Calculated properties

Formula; System; Theory; Remark; Charge state stable throughout the band gap of amorphous InGaZn4O7 [e]
near-interfacial V_O defect containing 2 added F atoms, a-Al2O3 on a-InGaZn4O7; 6.4 Å into the amorphous InGaZn4O7 from interface 1; HISS; "one site in one model; shallow levels aren't counted"; 0.00
Al on Zn's site near the interface of amorphous HfO2 on amorphous InGaZn4O7; 6.8 Å into the amorphous InGaZn4O7 from interface 1; HSE06; "one site in one model; shallow levels aren't counted"; 1